Simulation summary

Co2Hf3Rh (space group No. 123) by PBEsol (remark: without LO-TO splitting) → top optical phonon 167 cm⁻¹
I5In4Tl (space group No. 71) by PBEsol (remark: without LO-TO splitting) → top optical phonon 87 cm⁻¹
AsHf2P (space group No. 160) by PET-OMAD-S (machine-learned potential) (remark: without LO-TO splitting) → top optical phonon 377 cm⁻¹
CN3Ti2Zr2 (space group No. 160) by PET-OMat-S (machine-learned potential) (remark: without LO-TO splitting) → top optical phonon 625 cm⁻¹
AlBIn2Sb4 (space group No. 8) by PET-OMAD-S (machine-learned potential) (remark: without LO-TO splitting) → top optical phonon 506 cm⁻¹
Bi2FInO4 (space group No. 12) by SevenNet-l3i5 (machine-learned potential) (remark: without LO-TO splitting) → top optical phonon 489 cm⁻¹
Zr3CoNi2Al3 (space group P-62m) by PET-OMat-S (machine-learned potential) (remark: without LO-TO splitting) → top optical phonon 324 cm⁻¹
I6Mn2Pb (space group No. 12) by rVV10 (remark: without LO-TO splitting) → top optical phonon 152 cm⁻¹
P2TiW (space group No. 164) by PBEsol (remark: without LO-TO splitting) → top optical phonon 428 cm⁻¹
Al3TiZr2 (space group No. 194) by EAM (force field) (remark: without LO-TO splitting) → top optical phonon 385 cm⁻¹
SrRhAuGa2 (space group P4/nmm) by PBEsol (remark: without LO-TO splitting) → top optical phonon 246 cm⁻¹
MgRhScZn (space group No. 216) by MACE-MPA-0 (machine-learned potential) (remark: without LO-TO splitting) → top optical phonon 245 cm⁻¹
BiCa2CdSb (space group No. 36) by PET-OMat-S (machine-learned potential) (remark: without LO-TO splitting) → top optical phonon 214 cm⁻¹
Mg2Pt3Sc2 (space group No. 166) by SevenNet-0 (machine-learned potential) (remark: without LO-TO splitting) → top optical phonon 261 cm⁻¹
BaMgO2 (space group No. 62) by PBEsol (remark: without LO-TO splitting) → top optical phonon 673 cm⁻¹
GeMo3Si5 (space group No. 44) by PET-OMAD-S (machine-learned potential) (remark: without LO-TO splitting) → top optical phonon 418 cm⁻¹
NbRhTaTi (space group No. 99) by PET-OMat-S (machine-learned potential) (remark: without LO-TO splitting) → top optical phonon 269 cm⁻¹
GaN2Y (space group No. 156) by PBEsol (remark: without LO-TO splitting) → top optical phonon 630 cm⁻¹
MnFeSi (space group P-62m) by PBEsol (remark: without LO-TO splitting) → top optical phonon 463 cm⁻¹
Hf5Mn4Ru (space group No. 123) by MACE-MPA-0 (machine-learned potential) (remark: without LO-TO splitting) → top optical phonon 222 cm⁻¹
RhY6Zn5 (space group No. 65) by MACE-MPA-0 (machine-learned potential) (remark: without LO-TO splitting) → top optical phonon 149 cm⁻¹
Ga2HfZn2 (space group No. 63) by PBEsol (remark: without LO-TO splitting) → top optical phonon 225 cm⁻¹
NiAl12 (space group Im-3) by MACE-MPA-0 (machine-learned potential) (remark: without LO-TO splitting) → top optical phonon 294 cm⁻¹
Fe5CoNi4 (space group P4/mmm) by MEAM (force field) (remark: without LO-TO splitting) → top optical phonon 269 cm⁻¹
BaGeLi2O4 (space group No. 121) by SevenNet-0 (machine-learned potential) (remark: without LO-TO splitting) → top optical phonon 654 cm⁻¹
PdRu4Si5 (space group No. 123) by PBEsol (remark: without LO-TO splitting) → top optical phonon 469 cm⁻¹
PdPt4Zr (space group No. 63) by PET-OMAD-S (machine-learned potential) (remark: without LO-TO splitting) → top optical phonon 205 cm⁻¹
Co2FeNi2Pt5 (space group No. 123) by r2SCAN (remark: without LO-TO splitting) → top optical phonon 260 cm⁻¹
Co6TaTi5 (space group No. 65) by MACE-MPA-0 (machine-learned potential) (remark: without LO-TO splitting) → top optical phonon 297 cm⁻¹
GeMoO2 (space group No. 166) by PET-MAD-S 1.6 (machine-learned potential) (remark: without LO-TO splitting) → top optical phonon 549 cm⁻¹
Cu3La2O6Y (space group No. 12) by SevenNet-0 (machine-learned potential) (remark: without LO-TO splitting) → top optical phonon 674 cm⁻¹
HfNiSi3 (space group Cmmm) by PET-OMat-S (machine-learned potential) (remark: without LO-TO splitting) → top optical phonon 517 cm⁻¹